DFT results

Task: estimate the r²SCAN+rVV10 result for the reaction O-SnBr3* + H2O → O-SnBr2(OH)* + HBr (co-reactant's ligand exchange; following O-H* + SnBr4 → O-SnBr3* + HBr; the grafted Sn is bonded to one O and one OH of the surface) on hydroxylated rutile SnO2(110), with 4.7 terminal OH and 4.7 bridging OH per nm² (1.29 nm² cell) (remark: sensitive to the slab's thickness).
Answer: d(Sn-O) of the new bond, product 2.02 Å

Task: estimate the r²SCAN+rVV10 result for the reaction O-H* + SnMe(NMe2)3 → O-SnMe(NMe2)2* + HNMe2 (first ligand exchange) on hydroxylated bixbyite In2O3(111) with 3.4×10¹⁴ cm⁻² bridging OH groups (1.78 nm² supercell).
Answer: d(Sn-O) of the new bond, product 2.55 Å

Q: What does r²SCAN+rVV10 give for the reaction O-SnCl3* + H2O → O-SnCl2(OH)* + HCl (co-reactant's ligand exchange; following O-H* + SnCl4 → O-SnCl3* + HCl; the grafted Sn is bonded to one O and two OH of the surface) on OH-terminated β-Ga2O3(010) with 5.8 terminal OH/nm² plus 5.8 bridging OH/nm² (1.37 nm² supercell)?
A: The d(Sn-O) of the new bond, product is 1.96 Å.